Computed values

BEEF-vdW gives rhombohedral BaPdAg$_2$ (R-3m, No. 166) a ρλ figure of merit for basal-plane transport of 14.62 10⁻¹⁶ Ω m² and a (ρλ)_c of 35.04 10⁻¹⁶ Ω m². DFT (PBEsol) gives tetragonal LaMo$_2$Si$_2$C (P4/mmm, No. 123) a ρλ figure of merit for basal-plane transport of 15.25 10⁻¹⁶ Ω m², a (ρλ)_c of 17.27 10⁻¹⁶ Ω m², a Poisson's ratio (Voigt–Reuss–Hill average) of 0.247, a polycrystalline longitudinal sound velocity of 6.870 km/s, a polycrystalline transverse sound velocity of 3.982 km/s and a Debye temperature from elastic constants of 522.3 K. DFT (PBEsol) gives tetragonal CaPd$_3$Ge (P4mm, No. 99) a ρλ figure of merit for basal-plane transport of 22.15 10⁻¹⁶ Ω m², a (ρλ)_c of 15.27 10⁻¹⁶ Ω m², a Poisson's ratio (Voigt–Reuss–Hill average) of 0.336, a polycrystalline longitudinal sound velocity of 4.585 km/s, a polycrystalline transverse sound velocity of 2.280 km/s and a Debye temperature from elastic constants of 289.9 K. DFT (PBEsol) predicts that Hf3Si (I4/mmm) has a ρλ figure of merit for basal-plane transport of 12.02 10⁻¹⁶ Ω m² and a (ρλ)_c of 17.06 10⁻¹⁶ Ω m². r2SCAN meta-GGA gives rhombohedral Sc$_2$SbSe (R3m, No. 160) (constrained to the Sc$_2$SbTe lattice) a ρλ figure of merit for basal-plane transport of 16.20 10⁻¹⁶ Ω m² and a (ρλ)_c of 40.12 10⁻¹⁶ Ω m². DFT (PBEsol) predicts that tetragonal Zn$_3$Ir (I4/mmm, No. 139) (constrained to the Zn$_3$Al lattice) has a ρλ figure of merit for basal-plane transport of 11.39 10⁻¹⁶ Ω m² and a (ρλ)_c of 8.744 10⁻¹⁶ Ω m². DFT (PBEsol) predicts that tetragonal Pt$_2$InSn (P4/mmm, No. 123) has a ρλ figure of merit for basal-plane transport of 10.65 10⁻¹⁶ Ω m² and a (ρλ)_c of 10.59 10⁻¹⁶ Ω m². r2SCAN meta-GGA gives V2IrC (R-3m) a ρλ figure of merit for basal-plane transport of 5.968 10⁻¹⁶ Ω m² and a (ρλ)_c of 19.12 10⁻¹⁶ Ω m². DFT (PBEsol) predicts that La2ScCu (P4mm) (on the lattice of La2ScAg) has a ρλ figure of merit for basal-plane transport of 10.31 10⁻¹⁶ Ω m² and a (ρλ)_c of 17.48 10⁻¹⁶ Ω m². r2SCAN meta-GGA predicts that trigonal dititanium carbide (Ti$_2$C) (P-3m1, No. 164) has a ρλ figure of merit for basal-plane transport of 11.61 10⁻¹⁶ Ω m², a (ρλ)_c of 23.90 10⁻¹⁶ Ω m² and an energy difference ΔE with respect to the Fd-3m phase of 47.13 meV atom⁻¹. DFT (PBEsol) predicts that tetragonal SrLa$_2$Ag (P4mm, No. 99) has a ρλ figure of merit for basal-plane transport of 16.72 10⁻¹⁶ Ω m², a (ρλ)_c of 21.92 10⁻¹⁶ Ω m², a Poisson's ratio (Voigt–Reuss–Hill average) of 0.264, a polycrystalline longitudinal sound velocity of 2.834 km/s, a polycrystalline transverse sound velocity of 1.604 km/s and a Debye temperature from elastic constants of 166.0 K. r2SCAN meta-GGA gives tetragonal YZnIn$_2$ (P4/mmm, No. 123) a ρλ figure of merit for basal-plane transport of 16.38 10⁻¹⁶ Ω m² and a (ρλ)_c of 16.62 10⁻¹⁶ Ω m². r2SCAN meta-GGA predicts that cubic TaNiSi (F-43m, No. 216) (under biaxial strain of +2% in the (001) plane) has a ρλ figure of merit for basal-plane transport of 9.674 10⁻¹⁶ Ω m², a (ρλ)_c of 9.622 10⁻¹⁶ Ω m², an E(ε) − E(0) of 10.61 meV atom⁻¹ and a mean in-plane stress (negative in compression) of 5.645 GPa. DFT (PBEsol) gives ScTiN (P3m1) (on the lattice of ScZrN) a ρλ figure of merit for basal-plane transport of 15.66 10⁻¹⁶ Ω m² and a (ρλ)_c of 18.90 10⁻¹⁶ Ω m². r2SCAN meta-GGA predicts that tetragonal ZrPt$_2$Ag (I4/mmm, No. 139) has a ρλ figure of merit for basal-plane transport of 18.49 10⁻¹⁶ Ω m² and a (ρλ)_c of 10.74 10⁻¹⁶ Ω m². r2SCAN meta-GGA predicts that tetragonal MoRuCu (I4mm, No. 107) has a ρλ figure of merit for basal-plane transport of 9.900 10⁻¹⁶ Ω m² and a (ρλ)_c of 13.46 10⁻¹⁶ Ω m².